At the G₀W₀@r2SCAN level, BiLaTe (P4/nmm) (start: r²SCAN) shows a lifetime of holes at 2 eV by G0W0 of 12.1 fs, an inelastic mean free path of holes at 2 eV by G0W0 of 4.1 nm and an inelastic mean free path of electrons at 5 eV by G0W0 of 0.9 nm.